First-principles data

We ran DD-PBE0 on HSE06 geometries on a nearest-neighbor Au_Si–Na_i pair in Si (charge -1, spin 1/2, about C1 symmetry, nucleus: Au with 4 Si at 2.33 to 2.50 Å and 1 Na at 2.57 Å, part of the defect, 2.5 Å from the atom with the most spin) (remark: transition-metal guests' couplings missed their lab check; the orbital term is left out, and may be large) and found that its ¹⁹⁷Au Fermi contact term a_iso is -11.6 MHz and its b(¹⁹⁷Au) (A∥ = A_iso + 2b) is 15.7 MHz. We ran DFT-HSE06 on Au_C in diamond (C) (charge 0, spin 3/2, about Td symmetry, nucleus: Au with 4 C at 1.91 Å, part of the defect and with the most spin) (remark: transition-metal guests' couplings missed their lab check; the orbital term is left out, and may be large) and found that its ¹⁹⁷Au Fermi contact term a_iso is -84.7 MHz and its b(¹⁹⁷Au) (A∥ = A_iso + 2b) is 0.00 MHz.